Computed values

amorphous Al2O3 with 7.2 OH per nm², reaction [C6H13S]* + MoO2Cl2 → Cl* + [C6H13S]MoO2Cl at a full inhibitor layer of hexanethiol (bound by HexSH + OH* → C6H13S* + H2O; 4.5 per nm²), less one molecule per cell,, 1.11 nm² cell, gas at 10 Pa / transition-state theory on optB88-vdW//r2SCAN+rVV10 (remark: not checked against measurements; from a constrained structure, not a true saddle; one patch of a glass that a learned potential made; the products lie above the transition state; the slab has a lower form; the top may be a constrained point on the way into the layer; with estimated vibrations) / k_B T² d ln k/dT for the reaction from the adsorbed state at 400 °C 0.70 eV / log10(k/s⁻¹) from the adsorbed state at 400 °C 7.1 / log10 of the reaction probability at 400 °C -5.5
amorphous SiO2 with 4.1 OH per nm², reaction O-H* + MoO2Cl2 → O-MoO2Cl* + HCl at a full inhibitor layer of (3-aminopropyl)triethoxysilane (bound by APTES + H* → SiC7H18NO2* + C2H6O; 1.4 per nm²), 1.45 nm² cell, gas at 10 Pa / transition-state theory on optB88-vdW//r2SCAN+rVV10 (remark: not checked against measurements; an unconfirmed saddle; one patch of a glass that a learned potential made; the slab has a lower form; with estimated vibrations) / k_B T² d ln k/dT for the reaction from the adsorbed state at 400 °C 1.18 eV / log10(k/s⁻¹) from the adsorbed state at 400 °C 4.4 / log10(k_rev/s⁻¹) at 400 °C 11.9 / log10 of the reaction probability at 400 °C -7.0
amorphous HfO2 film surface with an areal OH density of 6.7/nm², reaction O-H* + SiMe3(NEt2) → O-SiMe3* + HNEt2 (SiMe3(NEt2) = (diethylamino)trimethylsilane), at a gas pressure of 10 Pa, in a 1.19 nm² simulation cell / transition-state theory on ωB97M-V//r2SCAN+rVV10 (remark: r2SCAN+rVV10 missed its lab check on sticking probabilities; one patch of a glass that a learned potential made; the saddle covers only part of the step) / k_B T² d ln k/dT for the reaction from the adsorbed state at 250 °C 0.87 eV / log10(k/s⁻¹) from the adsorbed state at 250 °C 2.6 / log10(k_rev/s⁻¹) at 250 °C -1.2 / log10 of the reaction probability at 250 °C -6.5
Ru (0001), bare, reaction Ru(EtCp)(NC4H4) → Ru(EtCp)* + NC4H4* (Ru(EtCp)(NC4H4) = (ethylcyclopentadienyl)(pyrrolyl)ruthenium) at a full inhibitor layer of (dimethylamino)trimethylsilane (bound by SiMe3(NMe2) → SiC5H14N* + ½ H2; 1.9 per nm²), less one molecule per cell,, at a gas pressure of 10 Pa, in a 1.57 nm² simulation cell / transition-state theory on rev-vdW-DF2//r2SCAN+rVV10 (remark: not checked against measurements; from a constrained structure, not a true saddle; with estimated vibrations) / k_B T² d ln k/dT for the reaction from the adsorbed state at 250 °C 0.98 eV / log10(k/s⁻¹) from the adsorbed state at 250 °C 3.7 / log10(k_rev/s⁻¹) at 250 °C 4.0 / log10 of the gross forward rate per site in s⁻¹ at 250 °C, not corrected for the reverse reaction 3.6